DFT results

Compound, System, Functional, Remark, Reacting Mo-N distance at the transition state [Å], Reacting N-H distance at the transition state [Å], Reacting Mo-Cl distance at the transition state [Å], Reacting H-Cl distance at the transition state [Å]
a-Si3N4 surface bearing 4.3 NH2 groups and 4.3 NH groups per nm², "reaction N-H* + MoCl5 → N-MoCl4* + HCl at a full inhibitor layer of benzoic acid (bound by PhCOOH + NH2* → C7H5O2* + NH3; 4.3 per nm²), less one molecule per cell,, 1.16 nm² cell", r²SCAN+rVV10, one patch of a glass that a learned potential made; the slab has a lower form, 1.97, 1.49, 2.68, 1.43